formula & symmetry & case & theory & remark & result \\
\hline
cesium copper sulfide (CsCu3S2) & C2/m, monoclinic & - & PET-OMat-S (machine-learned potential) & - & lowest optical phonon at the zone centre (negative if imaginary) 42.71 cm⁻¹ \\
Sb6Se5Te & P3m1, trigonal & - & LDA & doubtful: the gap is so narrow that the bands may be crossed or inverted & calculated band gap 0.03 eV \\
lead zirconate & Amm2, orthorhombic & ε_biax = +2.4% in the (001) plane & LDA & - & calculated smallest direct gap 2.755 eV \\
titanium molybdenum silicide (Ti3MoSi8) & C222, orthorhombic & - & GGA-PBEsol & - & volume 13.6 Å³ per atom \\